{"formula": "Mn2Pd3", "sg": "Cmmm", "case": "(110) surface", "xc": "r2SCAN", "E_vac − EF [eV]": 4.36}